Simulation summary

LAK + Boltzmann transport with a constant relaxation time run on HfNiGa [No. 189], relaxed using the r2SCAN functional (remark: the same calculation in r2SCAN missed its lab check on Hall coefficients for a constant mean free path; may not be converged; so anisotropic that a polycrystal's value can lie far from the mean; numerically unsure, as it hardly conducts in one direction) finished: ordinary low-field Hall coefficient R_H for B ∥ a at 295 K (negative for electrons) = 1.76 ×10⁻¹⁰ m³/C, ordinary Hall coefficient R_0 in the low-field limit (T = 295 K, H ∥ c, negative for electrons) = 3.57 ×10⁻¹⁰ m³/C, ordinary ⟨R_H⟩ (295 K, B → 0, orientation average) = 2.36 ×10⁻¹⁰ m³/C
ωB97M-V//ωB97X-D3(BJ) run on the gas-phase dissociation SH(NEt2) → S(NEt2) + H (remark: not checked against measurements) finished: BDE at 0 K = 2.90 eV
RPBE//rev-vdW-DF2 run on elementary step *Al(CH₃)₃Cl + *MoCl₃ → *Al(CH₃)₂Cl + *Mo(CH₃)Cl₃ on the Mo(110) surface (remark: this method puts whole depositions too far uphill; a pose with a barely broken bond is lower; a bond is so stretched that an adsorbate may be little more than its pieces) finished: ΔE of reaction with adsorbates at infinite separation = -0.94 eV
HSE06 run on oxygen vacancy in amorphous indium–gallium–zinc oxide (In:Ga:Zn atomic ratio 2:1:1), E_F at the CBM, referenced to ½O₂ (remark: a learned potential made the glass; not checked against measurements) finished: SD over samples of E_f,min + E_m,LR, q = +2 = 0.26 eV
HSE06-D3//r2SCAN+rVV10 run on Hf(NMe2)4 adsorbed on bare wurtzite ZnO(10-10), molecularly adsorbed at 0.54 per nm² (remark: not checked against measurements) finished: E_ads (negative for stable adsorption) = -3.86 eV
r²SCAN run on ZrO₂:(Gd,Nb) in the polar Pca2₁ phase, on 12.5% and 12.5% of cation sites respectively, σ = 0, one Zr₂₄Gd₄Nb₄O₆₄ SQS supercell, coherent polarization reversal with polar/spacer layer exchange (remark: the same calculation in r2SCAN+rVV10 missed its lab check; real films switch at far lower fields) finished: ideal coercive field from the steepest point of the switching energy profile, forward = 5.0 MV/cm, intrinsic E_c from the steepest slope of the path (backward) = 6.8 MV/cm
ωB97M-V/SMD//B3LYP-D4 run on Ga–As bond cleavage in Ga(OH)₂(H₂O)-AsH₂ (a cluster model of GaAs) by HCl in aqueous solution, 3 additional explicit water molecules, 1 M preassociated etchant, direct pathway without adduct formation (remark: this method missed its lab check; includes the metal's uptake of water; the metal may hold too few waters) finished: electronic energy ΔE of the prereaction complex referenced to the free reactants = -102.3 kJ mol⁻¹, electronic energy of the first transition state relative to the separated reactants (H transfer) = -2.6 kJ/mol, electronic energy of the intermediate relative to the separated reactants (with the bond whole and no new group other than water on the metal) = -50.9 kJ/mol, electronic energy of the second transition state relative to the separated reactants (Ga-Cl forms and Ga-As breaks) = -50.3 kJ/mol, electronic energy ΔE of the product complex referenced to the free reactants = -86.2 kJ mol⁻¹
RPBE//rev-vdW-DF2 run on Ru(CF₃C(O)CC(CF₃)O) surface species on the (0001) facet of Ru (remark: the same calculation in rev-vdW-DF2 missed its lab check) finished: formation energy with Ru(s), H₂O(g), CH₄(g), HF(g) and H₂(g) as reference species = 12.92 eV
HSE06 on r2SCAN geometries run on amorphous InGaZnO4 of low density (5.24 g/cm³), O vacancy holding one H (charge 0; as H on metal; the missing O was bonded to 1 In and 2 Zn; nearest metals Zn at 1.8 Å, In at 1.9 Å, Zn at 2.1 Å, Zn at 2.5 Å and Zn at 3.2 Å) (remark: not checked against measurements; a learned potential made the glass; this form is never the stable one in HSE06) finished: standard deviation of the complete electron paramagnetic resonance line shape from hyperfine coupling to indium, gallium and hydrogen nuclei = 108.3 mT, standard deviation of the complete electron paramagnetic resonance line shape from hyperfine coupling to all indium, gallium and hydrogen nuclei but the single largest contributor = 9.4 mT, participation ratio (PR) of the spin density as a fraction of a roughly 170-atom cell = 0.050
r2SCAN+rVV10 run on amorphous Al2O3 with 7.2 OH per nm², reaction O-H* + MoOF4 → O-MoOF3* + HF at a full inhibitor layer of bis(dimethylamino)dimethylsilane (bound by SiMe2(NMe2)2 + H* → SiC4H12N* + C2H7N; 1.8 per nm²), 1.11 nm² cell (remark: one patch of a glass that a learned potential made; the slab has a lower form) finished: transition-state H–F distance (reacting atoms) = 1.20 Å, transition-state Mo–O distance (reacting atoms) = 1.92 Å, transition-state O–H distance (reacting atoms) = 1.17 Å, transition-state Mo–F distance (reacting atoms) = 2.20 Å
r2SCAN+rVV10 run on amorphous SiO2 with 4.1 OH per nm², reaction [C2H3O2]* + WF6 → F* + [C2H3O2]WF5 at a full inhibitor layer of acetic acid (bound by AcOH + OH* → C2H3O2* + H2O; 3.4 per nm²), less one molecule per cell,, 1.45 nm² cell (remark: an unconfirmed saddle; one patch of a glass that a learned potential made; the slab has a lower form) finished: Bader atomic charge of the Si atom taking part in the reaction, at the transition state = 3.35 e, Bader atomic charge of the O atom taking part in the reaction, at the transition state = -1.16 e, Bader atomic charge of the W atom taking part in the reaction, at the transition state = 3.39 e, Bader atomic charge of the F atom taking part in the reaction, at the transition state = -0.74 e
rev-vdW-DF2 on r2SCAN+rVV10 geometries run on amorphous SiOCN (hydrogen content 11 at.%, cell composition Si₄₀O₄₀N₁₈C₁₀H₁₄), reaction Si-C + NH3 → Si-NH2 + H-C of one molecule with one Si-C bond, lowest of all such bonds tested (remark: barely checked against measurements; the glass is a bond-switching model; probably about 0.2 eV too low, to judge by coupled cluster on molecules) finished: ΔE‡ (relative to the separated gas molecule and glass) = 0.50 eV
r2SCAN+rVV10 run on HfO₂, polar orthorhombic phase (Pca21), (011) layer biaxially strained by -3% finished: unit-cell volume per cation site = 32.04 Å³, mean polar displacement of the anions from their fluorite sites = 0.302 Å, σ_∥ (mean in-plane stress, tensile positive) = -12.9 GPa
RPBE//rev-vdW-DF2 run on Al(CH₃)₃Br* + TaBr₄* → Al(CH₃)₂Br* + Ta(CH₃)Br₄* step on the (110) surface of Al₃Ta with Al termination (remark: only an estimate, as no saddle converged; further bonds break past the saddle) finished: activation energy E_a (reference: reactants adsorbed separately) = 1.99 eV
r²SCAN run on Ru₂Al₃ [No. 139], Ti_Ru center finished: point-defect relaxation volume from a 245-site supercell calculation = 5.7 Å³, minimum interatomic distance between the defect atom and Ru = 2.53 Å, Ti defect-atom offset from the site center, Δr = 0.26 Å
PBEsol + Boltzmann transport run on fcc Cu(111) with a flat, clean surface, primitive surface cell (remark: the same calculation in r2SCAN missed its lab check) finished: surface diffuseness 1 − p (0 = fully specular) = 0.199, resistivity increase due to surface scattering times film thickness, per surface, for thick films = 2.30 μΩ cm nm, 1 - p, unrelaxed (0 for a specular surface) = 0.199, resistivity increase due to surface scattering times film thickness, per surface, for thick films with specularity set to zero = 11.55 μΩ cm nm